Relaxed structures from a DFT study of the aqueous cleavage of the Si-Si bond of SiH(OSiH3)2-SiH3 (a cluster model of silicon's native oxide) by acid hydrolysis with H3O⁺; 3 further explicit waters

They can include metastable forms and fragments. Learned potentials proposed many of the starting structures.

The reactants' complex (19 H, 6 O and 4 Si atoms, charge +1, singlet), relaxed in B3LYP-D4 in a continuum of water:
29
pbc="F F F"
Si -0.699 -2.456 0.027
O 0.254 -1.254 0.677
Si 1.548 -0.313 0.252
O 1.068 0.767 -0.907
Si 0.763 0.851 -2.542
Si 3.297 -1.67 -0.541
O -2.996 0.365 -0.461
O -1.95 1.716 1.473
O -0.9 -0.063 2.997
O -0.023 3.051 0.427
H 0.057 -3.73 0.039
H -1.054 -2.096 -1.365
H -1.906 -2.561 0.873
H 1.881 0.488 1.447
H 1.246 2.162 -3.025
H -0.697 0.728 -2.758
H 1.476 -0.257 -3.219
H 2.782 -2.593 -1.586
H 4.377 -0.83 -1.118
H 3.842 -2.47 0.586
H -3.871 0.693 -0.728
H -1.556 1.018 2.115
H -2.457 0.4 -1.268
H -2.372 1.205 0.695
H -1.174 2.27 1.092
H -1.553 -0.624 3.445
H -0.472 -0.641 2.332
H 0.573 3.47 1.068
H 0.515 2.371 -0.027

The products' complex (19 H, 6 O and 4 Si atoms, charge +1, singlet), relaxed in B3LYP-D4 in a continuum of water:
29
pbc="F F F"
Si 0.839 -0.933 -3.063
O -0.608 -1.116 -2.292
Si -1.589 -0.915 -1.018
O -1.391 -2.092 0.081
Si -0.609 -3.433 0.64
Si 1.97 -0.24 1.108
O 0.077 3.507 1.271
O -1.196 0.535 -0.349
O -1.526 1.433 2.131
O 0.147 2.592 -1.034
H 0.576 -0.868 -4.518
H 1.709 -2.092 -2.757
H 1.493 0.319 -2.611
H -2.982 -0.925 -1.477
H 0.352 -3.914 -0.38
H -1.619 -4.48 0.919
H 0.111 -3.087 1.887
H 1.597 -1.207 0.048
H 2.196 1.092 0.499
H 3.218 -0.704 1.762
H -0.468 2.811 1.715
H 0.195 3.038 -0.06
H 0.938 3.497 1.72
H -1.407 0.776 0.596
H 0.886 -0.161 2.114
H -1.158 0.847 2.813
H -2.422 1.655 2.435
H 1.049 2.335 -1.3
H -0.379 1.726 -0.88

An intermediate (19 H, 6 O and 4 Si atoms, charge +1, singlet), relaxed in B3LYP-D4 in a continuum of water:
29
pbc="F F F"
Si 1.598 -0.244 -2.395
O 0.89 -0.948 -1.041
Si 1.242 -1.061 0.574
O 2.553 -0.164 0.873
Si 3.252 1.237 1.406
Si -0.708 2.351 0.077
O -1.655 -1.585 -1.636
O -2.938 -0.139 -0.037
O -0.067 -0.519 1.412
O -2.293 -1.546 2.021
H 2.694 0.649 -1.971
H 0.534 0.507 -3.094
H 2.113 -1.333 -3.255
H 1.468 -2.461 0.94
H 3.678 2.04 0.239
H 4.43 0.869 2.224
H 2.28 1.996 2.224
H -0.642 3.564 0.982
H 0.729 2.331 -0.418
H -1.362 2.98 -1.139
H -2.251 -0.99 -1.001
H -0.694 -1.409 -1.408
H -1.838 -2.526 -1.453
H -3.798 0.222 -0.315
H -2.31 0.645 0.109
H -0.457 0.369 1.075
H -1.311 -1.256 1.872
H -2.361 -2.508 1.872
H -2.774 -1.069 1.261
